initially bare monoclinic HfO2(-111), then modified (added HBr: 0.8 per nm²), recoil ejection of HfBr from the surface, kick along the outward normal to the group HfBr as a whole with ligands that it shared with its neighbours, which has 6 Hf-O and 2 Br-Hf bonds to the surface and whose Hf lies 2.03 Å below the highest atom, 1.31 nm² cell at 0 K, one trajectory after a recoil of 22.89 eV, the departing fragment being the kicked atoms with any ligands that hung on them, less any that have broken away; r2SCAN molecular dynamics; kinetic energy of the departing fragment along the normal (at 116.8 fs) 5.77 eV; kinetic energy of the departing fragment along the normal (at 142.3 fs) 5.21 eV; kinetic energy of the departing fragment along the normal (at 169.3 fs) 3.70 eV; kinetic energy of the departing fragment along the normal (at 200.8 fs) 3.16 eV; kinetic energy of the departing fragment along the normal (at 233.8 fs) 2.67 eV; kinetic energy of the departing fragment along the normal (at 269.8 fs) 2.12 eV